{"formula": "hexagonal NbB2", "case": "Nb-site Y (YNb), 12.5% Y", "xc": "EV93", "mean density of states in a window of roughly ±0.4 eV centred on EF [states/eV per atom]": 0.326}
{"formula": "hafnium vanadium carbide HfV3C4", "sg": "R-3m, rhombohedral", "case": "neutral Hf on the vanadium site (Hf_V) (site 2 of 2), 32-atom cell", "xc": "MS-PBEl", "mean density of states in a window of roughly ±0.4 eV centred on EF [states/eV per atom]": 0.419}
{"formula": "CV2", "sg": "P-3m1", "xc": "MS0", "mean density of states in a window of roughly ±0.4 eV centred on EF [states/eV per atom]": 0.491}
{"formula": "vanadium cobalt silicide VCo3Si5", "sg": "I-4m2, tetragonal", "case": "neutral O in an interstitial position (O_i), 36-atom cell", "xc": "HSE06 hybrid DFT", "mean density of states in a window of roughly ±0.4 eV centred on EF [states/eV per atom]": 0.229}
{"formula": "Rb2NbBr4I2", "sg": "I4/mmm, tetragonal", "case": "neutral Rb vacancy (VRb), 36-atom cell", "xc": "DFT (PBEsol)", "remark": "doubtful: a missing or small moment may come from starting with too little spin, or none", "mean density of states in a window of roughly ±0.4 eV centred on EF [states/eV per atom]": 0.709}
{"formula": "NpH3", "sg": "P-3m1", "case": "neutral H vacancy (site 1 of 3), 48-atom cell", "xc": "HSE06 hybrid DFT", "mean density of states in a window of roughly ±0.4 eV centred on EF [states/eV per atom]": 0.079, "spin polarization P close to the Fermi level [%]": 59.14, "total spin moment per cell [μ_B]": 0.999, "largest local magnetic moment (spin contribution) [μ_B]": 3.026}
{"formula": "intermetallic Ta3Fe", "sg": "Pm-3n, cubic", "case": "neutral Ta on the Fe site (TaFe), 32-atom cell", "xc": "rSCAN", "mean density of states in a window of roughly ±0.4 eV centred on EF [states/eV per atom]": 0.744}
{"formula": "intermetallic YPt2Zn", "sg": "P4/mmm, tetragonal", "case": "neutral Zn vacancy (VZn), 32-atom cell", "xc": "r2SCAN meta-GGA", "mean density of states in a window of roughly ±0.4 eV centred on EF [states/eV per atom]": 0.221}
{"formula": "intermetallic Ca2Pt3Zn", "sg": "R-3m, rhombohedral", "xc": "DFT (PBEsol)", "mean density of states in a window of roughly ±0.4 eV centred on EF [states/eV per atom]": 0.364}
{"formula": "MnCo2Sn", "sg": "Fm-3m", "case": "Mg substituting for Mn, 1 in 8", "xc": "DFT (PBEsol)", "mean density of states in a window of roughly ±0.4 eV centred on EF [states/eV per atom]": 0.494, "spin polarization P close to the Fermi level [%]": 43.20, "total spin moment per cell [μ_B]": 35.29, "largest local magnetic moment (spin contribution) [μ_B]": 3.165}
{"formula": "NbMo3SSe7", "sg": "P3m1, trigonal", "case": "S-site Cl (ClS), 1 in 4", "xc": "HISS", "mean density of states in a window of roughly ±0.4 eV centred on EF [states/eV per atom]": 0.189}
{"formula": "A15 Mo3Si", "sg": "Pm-3n, cubic", "xc": "SOGGA", "mean density of states in a window of roughly ±0.4 eV centred on EF [states/eV per atom]": 0.488}
{"formula": "InAl2C", "sg": "P63/mmc", "case": "Ga substituting for In, 1 in 8", "xc": "WC", "mean density of states in a window of roughly ±0.4 eV centred on EF [states/eV per atom]": 0.178}
{"formula": "intermetallic FeCoNiAl", "sg": "F-43m, cubic", "case": "neutral Ni on the Fe site (NiFe), 32-atom cell", "xc": "DFT (PBEsol)", "mean density of states in a window of roughly ±0.4 eV centred on EF [states/eV per atom]": 0.922, "spin polarization P close to the Fermi level [%]": -54.21, "total spin moment per cell [μ_B]": 31.74, "largest local magnetic moment (spin contribution) [μ_B]": 2.758}
{"formula": "zirconium titanium molybdenum nitride ZrTi2MoN2", "sg": "P2/m, monoclinic", "xc": "HSE06 hybrid DFT", "mean density of states in a window of roughly ±0.4 eV centred on EF [states/eV per atom]": 0.314}
{"formula": "CsCl-type PdAl", "case": "Pd-site W (WPd), 1 in 16", "xc": "DFT (PBEsol)", "mean density of states in a window of roughly ±0.4 eV centred on EF [states/eV per atom]": 0.356}
{"formula": "NbMoCN", "sg": "P-6m2", "case": "neutral Mo vacancy, 32-atom cell", "xc": "r²SCAN+SOC", "mean density of states in a window of roughly ±0.4 eV centred on EF [states/eV per atom]": 0.405}
{"formula": "intermetallic RhNiAl2", "sg": "P4/mmm, tetragonal", "case": "neutral Al on the Ni site (AlNi) (next to 8 Al, 1 Ni and 5 Rh), 24-atom cell", "xc": "HSE06 hybrid DFT", "remark": "doubtful: the average over energy may be far from the value at the Fermi level itself, and can even change the other way", "mean density of states in a window of roughly ±0.4 eV centred on EF [states/eV per atom]": 0.367}
{"formula": "zirconium manganese antimonide Zr5MnSb3", "sg": "P6_3/mcm, hexagonal", "case": "Zr-site Nb (NbZr) (8-fold site), 1 in 20", "xc": "HSE06 hybrid DFT", "mean density of states in a window of roughly ±0.4 eV centred on EF [states/eV per atom]": 0.494, "spin polarization P close to the Fermi level [%]": -4.35, "total spin moment per cell [μ_B]": 14.3, "largest local magnetic moment (spin contribution) [μ_B]": 4.242}
{"formula": "infinite-layer CaCuO2", "xc": "LDA (VWN)", "mean density of states in a window of roughly ±0.4 eV centred on EF [states/eV per atom]": 0.195}
{"formula": "ZrCuGaGe", "sg": "P4/nmm", "case": "neutral Cu-on-Zr antisite, 32-atom cell", "xc": "DFT-LDA", "mean density of states in a window of roughly ±0.4 eV centred on EF [states/eV per atom]": 0.478}
{"formula": "Y2Pt4Al3Sn", "sg": "C222", "case": "Cu substituting for Pt (site 1 of 3), 1 in 12", "xc": "r2SCAN meta-GGA", "mean density of states in a window of roughly ±0.4 eV centred on EF [states/eV per atom]": 0.445}
{"formula": "hafnium antimonide HfSb2", "sg": "P4/nmm, tetragonal", "case": "neutral Sb on the Hf site (SbHf), 24-atom cell", "xc": "optB86b-vdW", "mean density of states in a window of roughly ±0.4 eV centred on EF [states/eV per atom]": 0.391}
{"formula": "intermetallic Ta2Nb2W5", "sg": "Immm, orthorhombic", "xc": "optB88-vdW", "mean density of states in a window of roughly ±0.4 eV centred on EF [states/eV per atom]": 0.643}